Calculated properties

Crystal	Symmetry	Case	Functional	Remark	Result
amorphous indium gallium zinc oxide with an atomic ratio of In:Ga:Zn = 2:1:2	-	O atom (bonded to 3 In; 2.54 Å from the defect) at an O vacancy (charge 0; the missing O was bonded to 3 In and 1 Zn; nearest metals In at 1.7 Å, Zn at 1.8 Å, In at 2.1 Å, In at 2.6 Å and Zn at 3.5 Å)	LAK on r2SCAN geometries	such values missed their lab check; a learned potential made the glass	quadrupole coupling C_Q of ¹⁷O 3.97 MHz
subsurface H interstitial in Ru(10-10)	-	adsorbate density 14.4 H nm⁻² (10/cell), lowest-energy subsurface position of the weakest-bound atom for depths down to 2.15 Å, remaining adsorbates on the surface	rev-vdW-DF2	-	largest displacement of a host atom (in the cell, from all its H atoms together) 0.18 Å; strain energy of the host lattice (in the cell, from all its H atoms together) 0.42 eV
reaction of H3O⁺(aq) with the SiO2 model cluster SiF3-OSi(OH)3 that hydrolyzes the Si–O bond	-	2 extra explicit H2O, [etchant] = 1 M, associative pathway	LC-ωPBE-D3(BJ)/SMD//B3LYP-D4	this method missed its lab check; the change with temperature is unreliable; probably too high, as the hydronium must stay beside the bond	log10 of the Eyring rate per bond in s⁻¹ (80 °C, 1 mol/L of etchant) 0.1; log10 of the Eyring rate per bond in s⁻¹ (160 °C, 1 mol/L of etchant) 0.5
P21/c HfO2 co-doped with 6.25% Al and 6.25% Gd on the cation sublattice, charge-compensated by vacancies on 3.12% of O sites	-	zero external stress, random alloy modelled by one Hf28Al2Gd2O62 SQS	r2SCAN+rVV10	not checked against measurements	Hill bulk modulus 182 GPa; Hill shear modulus 79 GPa
hexagonal Mg3Pt	#185	relaxed using the r2SCAN functional	r2SCAN + spin-orbit coupling	-	product ρλ of resistivity and mean free path (constant mean free path, along a) 15.2 ×10⁻¹⁶ Ω m²; product ρλ of resistivity and mean free path (constant mean free path, along c) 17.8 ×10⁻¹⁶ Ω m²; product ρλ of resistivity and mean free path (constant mean free path, from the conductivity's mean over directions) 16.0 ×10⁻¹⁶ Ω m²
Si(110) with adsorbed H covering the rest of the surface	-	those unreacted Si-H bonds that were held in place (8 per cell) around the step SiH3CH3(g) → SiH3* + CH3* (at two bonded surface atoms (bare Si and bare Si)), cell area 1.3 nm²	finite-field PBEsol	not checked against measurements; the product may have lower forms; each bond is taken as a local mode	summed infrared intensity of their stretches (after the step, field normal to the surface) 52 km/mol
(0001) surface of β-Si3N4 with 6.0 NH2 nm⁻² and 6.0 NH nm⁻²	-	etch step (*N)SiF3 + HF(g) + HF(g) → *NH + HF(g) + SiF4(g) (HF breaking the last Si-N back bond, with a second HF as the proton's relay; once the site has reacted with 2 HF; the site also has a dative bond), 1.50 nm² surface cell	ωB97M-V//r2SCAN+rVV10	r2SCAN+rVV10 missed its lab check on barriers; a higher saddle may lie on the way; a lower path may exist; the reference surface relaxed to a lower form; the saddle covers only a later part of the step	transition-state energy (relative to the separated reactants) 0.51 eV
amorphous LaAlO3	-	one N2 molecule, at one cell's bottleneck, in a ring of 2 Al, 2 La and 4 O atoms, centred 1.66 Å from the nearest atom of the undisturbed glass, closest contact N to O 2.46 Å	r2SCAN+rVV10	a learned potential made the glass; bonds of the glass change; a lower path may be missing	length of the hop over the barrier 2.8 Å; largest net move of an atom of the glass in the hop over the barrier 1.1 Å; barrier of that single hop from its shallower side (at coarser settings) 0.14 eV; barrier of that single hop from its deeper side (at coarser settings) 1.91 eV
hexagonal GaN	-	Si_Ga–V_Ga complex, total magnetic moment 1 μB for q = +1 and 2 μB for q = 0	HSE06 hybrid DFT	the spin is unsure; may be a broken-symmetry spin state; the carrier's state changes on the way, so the curve is extrapolated; the carrier changes its orbital on the way; from an extrapolated curve; such barriers missed their lab check, and real ones can be far lower	classical capture barrier from the configuration-coordinate curves (electron capture at charge +1) 1.84 eV
the reaction [CH3][N]1[SiH]2[N]([CH3])[C]12[CH3]* → cyclo[C(CH3)N(CH3)SiHN(CH3)]* on Ni(111)	-	-	harmonic transition-state theory on RPBE//rev-vdW-DF2	it probably has a faster way to split; further bonds break past the saddle	log10 of the forward rate constant in s⁻¹ (200 °C) -4.2; log10 of the forward rate constant in s⁻¹ (300 °C) -1.5; log10 of the forward rate constant in s⁻¹ (400 °C) 0.3; log10 of the reaction probability per collision from the gas (300 °C) 0.0
clean Rh(111)	-	ordered monolayer of the phosphonic acid C2H7O3P (R-PO(OH)2 → RPO3H* + ½ H2, R = ethyl), surface density 4.6 molecules per nm², 2 in each cell	BEEF-vdW on rev-vdW-DF2 geometries	this kind of calculation missed its lab check; such changes were mostly too negative	change in work function on coating -2.17 eV
a-SiO2 (4.1 F/nm²)	-	etch step (*O)2SiF2 + HF(g) + HF(g) → (*O)SiF3 + *OH + HF(g) (HF breaking the Si-O back bond, with a second HF as the proton's relay; once the site has reacted with 1 HF), Si center, neighbors before reaction F (1.56 Å), F (1.57 Å), O (1.60 Å) and O (1.60 Å), scission of the 1.60 Å bond, 1.45 nm² cell	transition-state theory on HSE06-D3(BJ)//r2SCAN+rVV10 with a CCSD(T) cluster correction	r2SCAN+rVV10 missed its lab check on barriers; a higher saddle may lie on the way; one patch of a glass that a learned potential made; one site of one small amorphous model; the surface is metastable, as it has a lower form	log10 of the rate constant of crossing the barrier in s⁻¹ (from the adsorbed state, 25 °C) -5.5; log10 of the rate constant of crossing the barrier in s⁻¹ (from the adsorbed state, 250 °C) 1.9; log10 of the rate constant of crossing the barrier in s⁻¹ (from the adsorbed state, 600 °C) 5.7
cubic WN	#221	Ga in solid solution, rich limits from the elemental reference phases or the onset of spontaneous vacancy formation, neglecting secondary compound phases	PBEsol on r2SCAN geometries	not checked against measurements	equilibrium activation energy of diffusion as an interstitial, from its most stable site (W-rich) 5.49 eV; equilibrium activation energy of diffusion as an interstitial, from its most stable site (N-rich) 5.49 eV
bare hexagonal La2O3(0001)	-	band of the symmetric N-C stretch of CH3 bonded to N (one mode per cell) at the reacting site after the step SiMe3(NMe2) → SiMe3* + NMe2*, 1.2 nm² cell	GGA-PBEsol	not checked against measurements; the product may have lower forms; rough, from few k-points	infrared intensity (per cell, summed over both in-plane directions) 35 km/mol
clean monoclinic HfO2(001) slab	-	C atom (in C4H10Al; bonded to 2 H, C and Al) of reacted AlEt3 (split into C4H10Al (on Hf and O) and C2H5 (on Hf)), surface concentration Γ = 0.95 nm⁻²	r2SCAN ΔSCF on r2SCAN+rVV10 geometries	its lab check passed, but had no case like this; the surface is metastable, as it has a lower form; other products may be lower	core-level C 1s binding energy (from the vacuum level of the adsorbate-free surface, calibrated to one measured line) 288.81 eV
Ti	P63/mmc	open step along [1-100] on the (0001) surface, unreconstructed, one layer high, from the vicinal (1 1 -2 11) surface with terraces 8.0 Å wide, mean of two alternating steps	GGA-PBEsol	such dipoles came out smaller than the few measured ones	step dipole moment per period (positive if it lowers the work function) 0.742 D
adsorbate-free monoclinic ZrO2(-111) surface	-	ordered monolayer of the sulfonic acid C4H10O3S (R-SO3H → RSO3* + H*, R = butyl, H* on a surface anion), surface density 2.25 molecules per nm², 1 in each cell	BEEF-vdW on rev-vdW-DF2 geometries	this kind of calculation missed its lab check; such changes were mostly too negative	change in work function on coating (the step in the vacuum level, with no band bending) -1.18 eV
InP(001) 2×2 surface under H coverage	-	neutral Se atom on P's site, 1.39 nm² periodic cell with one H atom on every dimer	r2SCAN+rVV10	this method missed its lab check	segregation energy from the ninth atomic layer to the third atomic layer (negative if favourable) -0.26 eV; segregation energy from the ninth atomic layer to the fifth atomic layer (negative if favourable) -0.16 eV; segregation energy from the ninth atomic layer to the seventh atomic layer (negative if favourable) -0.10 eV
2H-AlN	-	Mg_Al–Zn_Al complex, most stable configuration of each charge state	DD-r2SCAN	not checked against measurements	transition level above valence band (0/-1) 1.06 eV; pressure coefficient of the transition level's height above the valence band (0/-1) -3 meV/GPa; pressure coefficient of the transition level's depth below the conduction band (0/-1) 47 meV/GPa
cerium-doped c-SrTiO3 (Pm-3m) (Ce on 12.5% of Ti sites, 2.1×10²¹ Ce atoms per cm³)	-	neutral dopants in a periodic supercell, undoped r2SCAN lattice parameters, without SOC	r2SCAN meta-GGA	not checked against measurements; forms that distort the whole host were lower	number of free carriers per dopant in the host's bands 0.00
amorphous indium gallium zinc oxide with an atomic ratio of In:Ga:Zn = 1:4:1	-	Ga atom (bonded to 4 O at 1.86 to 1.90 Å), defect-free quenched configuration #5	r2SCAN with semicore states	such values missed their lab check; a learned potential made the glass; the sign means little, as η is near 1	quadrupole coupling C_Q of ⁷¹Ga 19.6 MHz
interstitial hydrogen close to the interface of a-SiO2 on 1L MoS2	-	depth 0.4 Å in 1L-MoS2 (from interface 2), 1 O neighbours at q = +1, 1 S neighbours at q = -1	HSE06+D3(BJ)	one site in one model	net spin moment (charge state 0) 1 μB; length of the H atom's shortest bond, to S (charge state 0) 1.376 Å; intrinsic atomic orbital (IAO) charge of the H atom (charge state 0) 0.10 e; largest Hirshfeld spin of one atom, on Mo (charge state 0) 0.68 μB
polar orthorhombic (Pca21) HfO2 with Y on 6.25% of the cation sites and Ta on 6.25% of the cation sites	-	(001) film at -2% biaxial strain, one quasi-random Hf28Y2Ta2O64 cell, uniform polarization reversal with the polar and spacer layers swapping roles	GGA-PBEsol	not checked against measurements	switching barrier 69.8 meV per formula unit; energy of the reversed state relative to the start, with the dopants left in place -1.7 meV per formula unit; spontaneous polarization (half the charge switched along c) 59.8 μC/cm²
hexagonal Ti2AlN	#194	Mn diffusion by exchange with a vacancy, occupying the Al lattice site, associated with a missing Al atom	RPBE on r2SCAN geometries	the same calculation in r2SCAN missed its lab check	activation energy of diffusion at a fixed vacancy concentration 0.75 eV